crystal, symmetry, method, result
ScNbSb, Pnma, r2SCAN meta-GGA, mean Bader charge (Sc) 1.45 e; mean Bader charge (Nb) 0.21 e; mean Bader charge (Sb) -1.65 e
Mg2MnAl3S8, R-3m, r2SCAN meta-GGA, energy of formation -1.30 eV per atom